r2SCAN meta-GGA predicts that TiCr₄CuSe₈ [F4̄3m, cubic] has a volume of 21.0 Å³/atom. r2SCAN meta-GGA predicts that Rb [Fddd] has a colour CIELAB (L*) of 93, a colour CIELAB (a*) of -2, a colour CIELAB (b*) of 9 and a colour CIELAB (C*) of 9. r2SCAN meta-GGA predicts that NpY₂K₂O₆ [C2/m, monoclinic] has a formation energy of -3.15 eV/atom. r2SCAN+U gives MnHfSnO6 [P42nm] a mean Bader basin volume (Mn) of 6.8 Å³, a mean Bader basin volume (Hf) of 9.9 Å³, a mean Bader basin volume (Sn) of 9.9 Å³ and a mean Bader basin volume (O) of 12.5 Å³. r2SCAN+rVV10 gives Ga₂CdSe₃S [P1, triclinic] a calculated least direct gap of 2.11 eV. r2SCAN+rVV10 predicts that C₈H₅F₃O₂ [P2₁/c, monoclinic] has an electrons per atom (filled shells, C 2p) of 2.6, a band centre from the valence band top (filled shells, C 2p) of -4.57 eV, an electrons per atom (filled shells, H 1s) of 0.6, a band centre from the valence band top (filled shells, H 1s) of -5.44 eV, an electrons per atom (filled shells, O 2p) of 4.7 and a band centre from the valence band top (filled shells, O 2p) of -3.67 eV. r2SCAN meta-GGA gives Ba3Pd4Ge4 [Immm] a mean Bader charge (Ba) of 1.28 e, a mean Bader charge (Pd) of -0.66 e and a mean Bader charge (Ge) of -0.30 e. r2SCAN+rVV10 gives KNa2HfCl8 [P2/m] a hole mass (along a) of 0.093 m_e.